- clean Cu(111) vs. a-Si3N4 bearing 4.3 NH2/nm² and 4.3 NH/nm², initial uptake of tetrakis(tert-butoxo)hafnium after the inhibitor acetylacetone (enol) (100 Pa; a full layer wherever it stays), precursor pressure at the surface 10 Pa: transition-state theory on optB88-vdW//r2SCAN+rVV10 (no better than guessing on published processes) (remark: r2SCAN+rVV10 missed its lab check on sticking probabilities; first steps on ideal surfaces, not a film's selectivity; one patch of a glass that a learned potential made; the limits are for a further step that takes 1 s or no time; the slab has a lower form; this approach missed its lab check on selectivity; uptake on Cu(111) may be too high) lower limit of log10 of the uptake rate on Cu(111) over that on Si3N4 (150 °C) 80.4, lower limit of log10 of the uptake rate on Cu(111) over that on Si3N4 (250 °C) 63.5, lower limit of log10 of the uptake rate on Cu(111) over that on Si3N4 (350 °C) 51.9, upper limit of log10 of the uptake rate on Cu(111) over that on Si3N4 (150 °C) 90.8, upper limit of log10 of the uptake rate on Cu(111) over that on Si3N4 (250 °C) 74.9, upper limit of log10 of the uptake rate on Cu(111) over that on Si3N4 (350 °C) 63.4